DFT results

[DFT (PBEsol)] NiAg11Sn4 (Pmm2, #25), Au incorporated on the Ag sublattice (site 1 of 7), sublattice concentration 1/22: substitution energy = -0.2 eV
[DFT-LDA] Na2Al2SSe3 (C2, #5), Br incorporated on the S sublattice, sublattice concentration 1/6 (remark: doubtful: it includes the strain energy of another functional's geometry): substitution energy = 1.8 eV
[DFT (PBEsol)] Cu2CdSiSe4 (Pmn2_1, #31), Sn incorporated on the Si sublattice, sublattice concentration 1/4: substitution energy = 0.4 eV
[SOGGA11] MgSnN2 (Pna21), Nb substituting for Sn, 1 in 8: substitution energy = -2.2 eV
[r2SCAN meta-GGA] Ba4PI5 (P-1, #2), Te incorporated on the I sublattice (site 3 of 3), sublattice concentration 1/15: substitution energy = 2.0 eV
[r2SCAN meta-GGA] Sn3GeO8 (Pmmm, #47), P incorporated on the O sublattice (site 4 of 4), sublattice concentration 1/16 (remark: doubtful): substitution energy = 6.8 eV
[HSE06 hybrid DFT] InGaTe2, Pb incorporated on the In sublattice in a sheet, sublattice concentration 1/9 (remark: doubtful: it includes the strain energy of another functional's geometry): substitution energy = 1.3 eV
[MACE-MPA-0 (machine-learned potential)] Ga4NP2As (Cm), Te substituting for P (site 2 of 2), 1 in 8: substitution energy = 0.6 eV
[DFT (PBEsol)] Mo2CrMn3 (R-3m), V substituting for Mo, 1 in 8 (remark: doubtful: the cells may be in different spin or electronic states, so their differences needn't come from the stated change): substitution energy = -0.1 eV
[r2SCAN meta-GGA] TaRhSi (Pnma), Ti substituting for Ta, 1 in 8: substitution energy = -0.4 eV
[r2SCAN meta-GGA] IrPTe (Pca2_1, #29), As incorporated on the P sublattice, sublattice concentration 1/8: substitution energy = 0.3 eV
[r2SCAN meta-GGA] Sc4Rh2CoZn (R-3m, #166), La incorporated on the Sc sublattice (next to 1 Co, 4 Rh, 6 Sc and 3 Zn), sublattice concentration 1/16: substitution energy = 1.3 eV